Relaxed structures from a DFT study of these cases, among others:
- the reaction OH(surface) + HBr(g) → Br(surface) + H2O(g) on hydroxylated MgO(111), with 13.1 bridging OH per nm², after replacing 1.1 OH per nm² by Br
- the reaction OH(surface) + 1/2 Br2(g) → Br(surface) + 1/2 O2(g) + 1/2 H2(g) on hydroxylated MgO(111), with 13.1 bridging OH per nm², after replacing 1.1 OH per nm² by Br
- the reaction OH(surface) + HBr(g) → Br(surface) + H2O(g) on hydroxylated MgO(111), with 13.1 bridging OH per nm², after replacing 3.3 OH per nm² by Br
- the reaction OH(surface) + 1/2 Br2(g) → Br(surface) + 1/2 O2(g) + 1/2 H2(g) on hydroxylated MgO(111), with 13.1 bridging OH per nm², after replacing 3.3 OH per nm² by Br
- the removal of one surface atom as MgBr2(g) on hydroxylated MgO(111), with 13.1 bridging OH per nm², after replacing 3.3 OH per nm² by Br
- the reaction OH(surface) + HBr(g) → Br(surface) + H2O(g) on hydroxylated MgO(111), with 13.1 bridging OH per nm², after replacing 6.6 OH per nm² by Br
- the reaction OH(surface) + 1/2 Br2(g) → Br(surface) + 1/2 O2(g) + 1/2 H2(g) on hydroxylated MgO(111), with 13.1 bridging OH per nm², after replacing 6.6 OH per nm² by Br
- the removal of one surface atom as MgBr2(g) on hydroxylated MgO(111), with 13.1 bridging OH per nm², after replacing 6.6 OH per nm² by Br

They can include metastable forms and reference structures, such as a clean host or a free molecule. Learned potentials proposed many of the starting structures, and made any amorphous part.

The surface at one coverage (BrH23Mg36O47), relaxed in r2SCAN+rVV10 with the first 36 atoms held:
107
Lattice="10.2758 0 0 -5.1379 8.8991 0 0 0 28" pbc="T T F"
H 0.854 1.482 2
H 5.992 1.482 2
H 3.423 2.966 2
H 8.561 2.966 2
H 0.854 4.449 2
H 5.992 4.449 2
H -1.714 5.932 2
H 3.423 5.932 2
H 0.854 7.415 2
H 5.992 7.415 2
H -1.715 8.898 2
H 3.424 8.898 2
O 0.855 1.48 2.954
O 5.993 1.48 2.954
O 3.424 2.963 2.954
O 8.562 2.963 2.954
O 0.855 4.446 2.954
O 5.993 4.446 2.954
O -1.714 5.929 2.954
O 3.424 5.929 2.954
O 0.855 7.412 2.954
O 5.993 7.412 2.954
O -1.714 8.896 2.954
O 3.424 8.896 2.954
Mg 2.567 1.48 4.016
Mg 7.705 1.48 4.016
Mg -0.002 2.963 4.016
Mg 5.136 2.963 4.016
Mg 2.567 4.446 4.016
Mg 7.705 4.446 4.016
Mg -0.002 5.93 4.016
Mg 5.136 5.93 4.016
Mg -2.57 7.413 4.016
Mg 2.567 7.413 4.016
Mg -0.002 8.896 4.016
Mg 5.136 8.896 4.016
O 4.278 1.48 5.231
O 9.418 1.479 5.239
O 1.712 2.965 5.231
O 6.853 2.957 5.24
O -0.856 4.448 5.231
O 4.282 4.445 5.231
O 1.715 5.936 5.24
O 6.85 5.928 5.231
O -0.86 7.413 5.231
O 4.28 7.414 5.239
O -3.434 8.896 5.24
O 1.712 8.896 5.239
Mg 0.862 1.487 6.445
Mg 5.983 1.482 6.445
Mg -1.711 2.973 6.445
Mg 3.427 5.92 6.445
Mg -4.276 7.405 6.445
Mg 0.845 7.41 6.445
Mg 3.424 8.896 6.447
Mg 3.424 2.963 6.454
Mg 5.995 4.442 6.452
Mg 0.858 4.45 6.453
Mg -1.714 5.93 6.453
Mg -1.718 8.896 6.453
O 0.005 2.974 7.642
O 5.143 5.919 7.642
O -0.013 8.896 7.642
O 2.56 1.481 7.656
O 7.723 1.451 7.69
O 5.14 2.956 7.657
O 7.71 4.439 7.656
O 2.572 4.454 7.656
O 0.002 5.937 7.656
O -2.578 7.412 7.656
O 2.585 7.442 7.69
O 5.103 8.896 7.69
Mg -0.824 1.538 8.832
Mg 4.314 7.355 8.833
Mg 1.645 8.896 8.833
Mg 4.273 1.483 8.899
Mg 1.719 2.968 8.898
Mg 6.848 2.966 8.894
Mg 4.282 4.437 8.898
Mg -0.856 4.455 8.898
Mg -3.419 5.924 8.898
Mg 1.71 5.926 8.894
Mg -0.865 7.41 8.898
Mg -3.423 8.896 8.893
O 0.85 1.481 9.917
O 5.995 1.474 9.917
O -1.709 2.959 9.917
O 3.424 2.963 9.939
O 0.856 4.446 9.935
O 5.994 4.446 9.935
O -1.714 5.929 9.939
O 3.429 5.933 9.917
O 0.857 7.418 9.917
O 5.988 7.411 9.917
O -1.714 8.896 9.935
H 3.416 -0.001 10.889
H 0.674 1.395 10.852
H 6.152 1.368 10.854
H 8.58 2.766 10.853
H 3.418 2.967 10.893
H 5.996 4.439 10.889
H 0.851 4.451 10.889
H -1.719 5.931 10.893
H 3.441 6.122 10.854
H 1.013 7.525 10.854
H 5.812 7.495 10.853
Br 3.425 8.897 11.174

The surface at one coverage (Br3H21Mg36O45), relaxed in r2SCAN+rVV10 with the first 36 atoms held:
105
Lattice="10.2758 0 0 -5.1379 8.8991 0 0 0 28" pbc="T T F"
H 0.854 1.482 2
H 5.992 1.482 2
H 3.423 2.966 2
H 8.561 2.966 2
H 0.854 4.449 2
H 5.992 4.449 2
H -1.714 5.932 2
H 3.423 5.932 2
H 0.854 7.415 2
H 5.992 7.415 2
H -1.715 8.898 2
H 3.424 8.898 2
O 0.855 1.48 2.954
O 5.993 1.48 2.954
O 3.424 2.963 2.954
O 8.562 2.963 2.954
O 0.855 4.446 2.954
O 5.993 4.446 2.954
O -1.714 5.929 2.954
O 3.424 5.929 2.954
O 0.855 7.412 2.954
O 5.993 7.412 2.954
O -1.714 8.896 2.954
O 3.424 8.896 2.954
Mg 2.567 1.48 4.016
Mg 7.705 1.48 4.016
Mg -0.002 2.963 4.016
Mg 5.136 2.963 4.016
Mg 2.567 4.446 4.016
Mg 7.705 4.446 4.016
Mg -0.002 5.93 4.016
Mg 5.136 5.93 4.016
Mg -2.57 7.413 4.016
Mg 2.567 7.413 4.016
Mg -0.002 8.896 4.016
Mg 5.136 8.896 4.016
O 6.847 0 5.231
O 4.276 1.481 5.239
O 9.414 1.48 5.239
O 1.709 2.96 5.231
O 6.851 2.967 5.239
O -0.855 4.443 5.239
O 4.283 4.442 5.23
O -3.423 5.93 5.231
O 1.706 5.93 5.23
O -0.855 7.416 5.239
O 4.283 7.417 5.23
O -3.425 8.892 5.239
Mg 3.422 2.968 6.446
Mg 8.562 2.963 6.448
Mg 0.86 4.447 6.446
Mg 5.989 4.451 6.446
Mg 3.424 5.93 6.448
Mg 0.86 7.412 6.446
Mg 5.989 7.409 6.446
Mg -1.714 8.896 6.449
Mg 3.422 8.891 6.446
Mg 0.854 1.478 6.453
Mg 5.992 1.482 6.453
Mg -1.712 5.93 6.453
O 2.569 4.449 7.629
O 5.134 5.93 7.629
O 2.569 7.411 7.629
O 0.01 0.018 7.673
O 5.149 0.026 7.669
O 2.536 1.476 7.669
O 7.674 1.484 7.669
O 0.011 2.934 7.669
O 5.148 2.943 7.673
O -2.551 4.472 7.669
O -0.025 5.93 7.673
O -2.551 7.387 7.669
Mg 4.238 1.492 8.874
Mg 9.376 1.468 8.874
Mg 1.734 3.003 8.87
Mg 6.86 3.006 8.874
Mg -0.826 4.416 8.874
Mg 4.274 4.457 8.9
Mg 1.723 5.93 8.9
Mg 6.803 5.93 8.87
Mg -0.827 7.444 8.874
Mg 4.274 7.403 8.9
Mg -3.416 8.854 8.875
Mg 1.734 8.856 8.87
O 3.421 2.978 9.882
O 8.562 2.963 9.86
O 0.869 4.452 9.882
O 5.981 4.456 9.882
O 3.424 5.929 9.922
O 0.87 7.407 9.882
O 5.981 7.403 9.882
O -1.714 8.896 9.86
O 3.421 8.881 9.882
H 8.545 0.094 10.832
H 3.407 2.867 10.832
H 8.562 2.963 10.817
H 0.78 4.383 10.832
H 6.085 4.414 10.832
H -4.191 7.446 10.832
H 0.78 7.477 10.832
H -1.714 8.896 10.817
H 3.425 5.931 10.877
Br 0.854 1.478 10.986
Br 5.992 1.482 10.986
Br -1.712 5.93 10.986

The surface at one coverage (Br6H18Mg36O42), relaxed in r2SCAN+rVV10 with the first 36 atoms held:
102
Lattice="10.2758 0 0 -5.1379 8.8991 0 0 0 28" pbc="T T F"
H 0.854 1.482 2
H 5.992 1.482 2
H 3.423 2.966 2
H 8.561 2.966 2
H 0.854 4.449 2
H 5.992 4.449 2
H -1.714 5.932 2
H 3.423 5.932 2
H 0.854 7.415 2
H 5.992 7.415 2
H -1.715 8.898 2
H 3.424 8.898 2
O 0.855 1.48 2.954
O 5.993 1.48 2.954
O 3.424 2.963 2.954
O 8.562 2.963 2.954
O 0.855 4.446 2.954
O 5.993 4.446 2.954
O -1.714 5.929 2.954
O 3.424 5.929 2.954
O 0.855 7.412 2.954
O 5.993 7.412 2.954
O -1.714 8.896 2.954
O 3.424 8.896 2.954
Mg 2.567 1.48 4.016
Mg 7.705 1.48 4.016
Mg -0.002 2.963 4.016
Mg 5.136 2.963 4.016
Mg 2.567 4.446 4.016
Mg 7.705 4.446 4.016
Mg -0.002 5.93 4.016
Mg 5.136 5.93 4.016
Mg -2.57 7.413 4.016
Mg 2.567 7.413 4.016
Mg -0.002 8.896 4.016
Mg 5.136 8.896 4.016
O -0.843 1.469 5.24
O 4.267 1.466 5.231
O 1.697 2.96 5.236
O 6.851 2.96 5.224
O -0.837 4.448 5.225
O 4.276 4.46 5.224
O -3.429 5.943 5.229
O 1.712 5.936 5.226
O -0.858 7.429 5.248
O -3.432 8.894 5.25
O 1.705 8.885 5.23
O 4.287 7.405 5.261
Mg 3.396 2.966 6.413
Mg 0.851 4.46 6.432
Mg 3.418 5.911 6.44
Mg -1.696 5.951 6.41
Mg 0.864 7.422 6.448
Mg 3.427 8.873 6.417
Mg 3.418 0.014 6.45
Mg 0.845 1.479 6.456
Mg 6.011 1.532 6.493
Mg 8.513 2.961 6.485
Mg 6.024 4.391 6.487
Mg -4.268 7.396 6.467
O 7.756 1.393 7.576
O 5.021 2.957 7.568
O 2.533 4.447 7.615
O -2.486 4.523 7.551
O 5.165 0.035 7.74
O 2.509 1.491 7.677
O -0.042 2.938 7.728
O 5.191 5.896 7.741
O 0.028 5.99 7.655
O -2.583 7.434 7.692
O 2.564 7.388 7.671
O -5.102 8.851 7.748
Mg 6.909 0.05 8.781
Mg 9.331 1.453 8.795
Mg 4.258 1.554 8.827
Mg 4.273 4.377 8.793
Mg -0.866 4.494 8.785
Mg -3.326 5.805 8.79
Mg 1.743 0.02 8.882
Mg 1.73 3.03 8.918
Mg 1.723 5.904 8.886
Mg -0.897 7.429 8.921
Mg 4.224 7.368 8.924
O 8.534 0.034 9.869
O 3.427 0.078 9.889
O 3.474 2.976 9.906
O 0.782 4.486 9.883
O 3.438 5.824 9.871
O -1.699 5.872 9.873
Br 6.768 3.097 10.322
H 8.509 0.038 10.827
H 3.421 0.063 10.848
Br 0.675 1.596 10.824
H 0.739 4.498 10.842
H 3.434 5.722 10.831
H -1.626 5.83 10.842
Br 0.868 7.624 10.847
H 3.499 3.102 10.865
Br 6.005 7.074 10.926
Mg 6.359 4.698 12.303
Br 4.039 4.342 12.927
Br -1.703 5.173 13.12

The surface at one coverage (Br9H15Mg36O39), relaxed in r2SCAN+rVV10 with the first 36 atoms held:
99
Lattice="10.2758 0 0 -5.1379 8.8991 0 0 0 28" pbc="T T F"
H 0.854 1.482 2
H 5.992 1.482 2
H 3.423 2.966 2
H 8.561 2.966 2
H 0.854 4.449 2
H 5.992 4.449 2
H -1.714 5.932 2
H 3.423 5.932 2
H 0.854 7.415 2
H 5.992 7.415 2
H -1.715 8.898 2
H 3.424 8.898 2
O 0.855 1.48 2.954
O 5.993 1.48 2.954
O 3.424 2.963 2.954
O 8.562 2.963 2.954
O 0.855 4.446 2.954
O 5.993 4.446 2.954
O -1.714 5.929 2.954
O 3.424 5.929 2.954
O 0.855 7.412 2.954
O 5.993 7.412 2.954
O -1.714 8.896 2.954
O 3.424 8.896 2.954
Mg 2.567 1.48 4.016
Mg 7.705 1.48 4.016
Mg -0.002 2.963 4.016
Mg 5.136 2.963 4.016
Mg 2.567 4.446 4.016
Mg 7.705 4.446 4.016
Mg -0.002 5.93 4.016
Mg 5.136 5.93 4.016
Mg -2.57 7.413 4.016
Mg 2.567 7.413 4.016
Mg -0.002 8.896 4.016
Mg 5.136 8.896 4.016
O -0.849 1.488 5.213
O 4.265 1.484 5.235
O 1.724 2.976 5.237
O 6.855 2.955 5.247
O 4.283 4.431 5.238
O -0.852 4.465 5.239
O -3.415 5.915 5.239
O -0.877 7.408 5.238
O 4.281 7.403 5.218
O 1.703 8.896 5.217
O 1.717 5.941 5.253
O -3.44 8.896 5.251
Mg 3.372 0.009 6.398
Mg 8.566 0 6.362
Mg 6.011 4.392 6.403
Mg 0.888 4.488 6.397
Mg -1.717 5.929 6.429
Mg 6 1.408 6.496
Mg 0.787 1.514 6.493
Mg -1.653 2.926 6.5
Mg 3.428 2.959 6.451
Mg 3.485 5.97 6.499
Mg 5.924 7.377 6.499
Mg 0.856 7.487 6.498
O 7.744 1.468 7.605
O 0.089 3.12 7.601
O 5.226 5.778 7.603
O 2.558 7.449 7.638
O -0.18 8.888 7.596
O 5.092 8.875 7.625
O 2.489 1.533 7.718
O 5.133 2.867 7.719
O -2.474 4.384 7.737
O 2.658 4.497 7.731
O 0.003 6.039 7.734
O -2.672 7.357 7.727
Mg 1.558 0.044 8.758
Mg 8.501 0.012 8.836
Mg 6.878 2.792 8.804
Mg 1.661 3.063 8.841
Mg 4.403 4.446 8.846
Mg -0.721 4.473 8.805
Mg 6.81 5.793 8.802
Mg 1.816 6.032 8.782
Mg -0.954 7.512 8.797
Mg 4.261 1.369 8.866
O 6.111 4.279 9.887
O 0.955 4.646 9.892
O -1.943 8.875 9.866
Br -0.106 1.517 10.417
Br 6.472 0.763 10.485
Br 3.956 6.811 10.507
Br -1.703 5.928 10.745
Br 3.415 2.961 10.758
H -1.959 8.878 10.831
H 6.053 4.315 10.857
H 0.932 4.555 10.859
Mg 0.296 1.573 13.05
Mg 5.11 7.073 12.99
Br -3.107 8.622 13.029
Br 0.616 3.931 13.289
Br 5.709 4.78 13.263
Br 8.73 0.008 13.815

The surface at one coverage (Br9H15Mg36O39), relaxed in r2SCAN+rVV10 with the first 36 atoms held:
99
Lattice="10.2758 0 0 -5.1379 8.8991 0 0 0 28" pbc="T T F"
H 0.854 1.482 2
H 5.992 1.482 2
H 3.423 2.966 2
H 8.561 2.966 2
H 0.854 4.449 2
H 5.992 4.449 2
H -1.714 5.932 2
H 3.423 5.932 2
H 0.854 7.415 2
H 5.992 7.415 2
H -1.715 8.898 2
H 3.424 8.898 2
O 0.855 1.48 2.954
O 5.993 1.48 2.954
O 3.424 2.963 2.954
O 8.562 2.963 2.954
O 0.855 4.446 2.954
O 5.993 4.446 2.954
O -1.714 5.929 2.954
O 3.424 5.929 2.954
O 0.855 7.412 2.954
O 5.993 7.412 2.954
O -1.714 8.896 2.954
O 3.424 8.896 2.954
Mg 2.567 1.48 4.016
Mg 7.705 1.48 4.016
Mg -0.002 2.963 4.016
Mg 5.136 2.963 4.016
Mg 2.567 4.446 4.016
Mg 7.705 4.446 4.016
Mg -0.002 5.93 4.016
Mg 5.136 5.93 4.016
Mg -2.57 7.413 4.016
Mg 2.567 7.413 4.016
Mg -0.002 8.896 4.016
Mg 5.136 8.896 4.016
O 4.289 1.464 5.206
O 6.838 2.941 5.233
O 1.705 2.976 5.234
O -0.867 4.444 5.232
O 4.254 4.442 5.236
O 6.849 5.932 5.204
O -0.839 7.414 5.222
O 4.272 7.438 5.241
O -3.431 8.886 5.215
O 9.412 1.494 5.281
O 1.733 5.935 5.253
O 1.734 8.898 5.275
Mg 0.923 1.466 6.449
Mg 3.412 2.917 6.44
Mg 0.806 4.48 6.426
Mg 5.895 4.458 6.449
Mg -4.259 7.422 6.406
Mg 0.872 7.42 6.449
Mg -1.691 8.862 6.419
Mg 8.578 0 6.501
Mg 5.976 1.465 6.451
Mg 8.496 3.021 6.458
Mg -1.696 5.885 6.482
Mg 3.471 5.957 6.483
O 2.606 1.39 7.546
O -0.043 2.938 7.553
O 5.096 2.891 7.629
O 7.542 4.441 7.589
O 2.488 4.504 7.626
O 0.044 5.971 7.602
O 5.166 6.015 7.567
O -2.503 7.378 7.63
O 0.017 0.039 7.716
O 5.197 0.007 7.687
O 7.72 1.519 7.839
O 2.621 7.414 7.796
H 0.437 3.259 8.34
H 2.961 4.104 8.369
Mg 6.745 3.061 8.733
Mg 6.816 5.966 8.687
Mg -0.784 1.511 8.823
Mg 4.146 1.512 8.768
Mg -0.809 7.392 8.828
Mg 1.579 5.945 8.879
Mg 4.424 7.311 8.91
Mg -3.399 8.879 8.896
Mg 1.628 8.789 9.022
O -1.679 8.886 9.842
O -4.154 7.316 9.929
O 0.739 7.265 10.055
Br 1.159 2.316 10.33
Br 3.56 5.246 10.523
Br -2.118 4.855 10.66
H 3.443 0.064 10.804
Br 8.683 0.124 10.751
Br 5.724 1.997 10.771
Mg -3.65 6.781 11.671
Mg 0.353 7.144 11.935
Br -1.832 8.032 12.936
Br 0.811 4.807 12.985
Mg 3.035 5.925 13.022
Br 2.011 8.117 13.647
Br 5.416 5.811 13.693

The surface at one coverage (Br12H12Mg36O36), relaxed in r2SCAN+rVV10 with the first 36 atoms held:
96
Lattice="10.2758 0 0 -5.1379 8.8991 0 0 0 28" pbc="T T F"
H 0.854 1.482 2
H 5.992 1.482 2
H 3.423 2.966 2
H 8.561 2.966 2
H 0.854 4.449 2
H 5.992 4.449 2
H -1.714 5.932 2
H 3.423 5.932 2
H 0.854 7.415 2
H 5.992 7.415 2
H -1.715 8.898 2
H 3.424 8.898 2
O 0.855 1.48 2.954
O 5.993 1.48 2.954
O 3.424 2.963 2.954
O 8.562 2.963 2.954
O 0.855 4.446 2.954
O 5.993 4.446 2.954
O -1.714 5.929 2.954
O 3.424 5.929 2.954
O 0.855 7.412 2.954
O 5.993 7.412 2.954
O -1.714 8.896 2.954
O 3.424 8.896 2.954
Mg 2.567 1.48 4.016
Mg 7.705 1.48 4.016
Mg -0.002 2.963 4.016
Mg 5.136 2.963 4.016
Mg 2.567 4.446 4.016
Mg 7.705 4.446 4.016
Mg -0.002 5.93 4.016
Mg 5.136 5.93 4.016
Mg -2.57 7.413 4.016
Mg 2.567 7.413 4.016
Mg -0.002 8.896 4.016
Mg 5.136 8.896 4.016
O -0.85 1.497 5.238
O 4.284 1.46 5.21
O 1.725 2.991 5.228
O 6.832 2.96 5.234
O 4.249 4.447 5.226
O -0.875 4.453 5.218
O 1.726 5.906 5.231
O 4.293 7.427 5.219
O 1.723 8.881 5.237
O 1.725 0.002 5.262
O 6.839 5.938 5.26
O -0.862 7.398 5.264
Mg 3.438 2.934 6.368
Mg 0.828 4.451 6.38
Mg 3.439 5.953 6.378
Mg 3.487 0.011 6.49
Mg 5.959 1.422 6.459
Mg 0.893 1.566 6.471
Mg 8.528 3.018 6.464
Mg 5.9 4.437 6.466
Mg -1.738 5.865 6.495
Mg 0.909 7.337 6.474
Mg 5.953 7.464 6.5
Mg 3.491 8.897 6.469
O 2.624 1.491 7.617
O 5.075 2.869 7.589
O -0.056 3.06 7.605
O -0.023 5.885 7.634
O 5.107 5.971 7.616
O 2.675 7.411 7.619
O 0.086 0.185 7.704
O 7.705 1.48 7.677
O 7.507 4.422 7.695
O 0.115 8.736 7.691
O -2.588 7.409 7.835
O 2.561 4.46 7.89
Mg -0.787 1.639 8.739
Mg 6.673 2.942 8.722
Mg 1.806 8.775 8.729
Mg 1.773 0.155 8.781
Mg 3.459 2.821 8.849
Mg 6.697 5.886 8.776
Mg -0.781 7.308 8.764
Mg 0.68 4.476 8.862
Mg 3.553 6.048 8.856
Br 1.158 2.538 10.537
Br 4.989 4.137 10.497
Br 3.761 0.16 10.627
Br -1.693 5.438 10.639
Br 1.651 6.698 10.575
Br 5.377 7.651 10.574
Br 7.702 1.508 10.694
Mg -1.002 7.129 12.661
Mg 5.312 7.26 13.146
Br 5.523 0.076 13.677
Br 3.894 5.33 13.719
Br 0.325 5.306 13.814
Mg 2.093 7.135 13.87
Br 9.005 0.118 14.053
Br -2.855 7.227 14.322
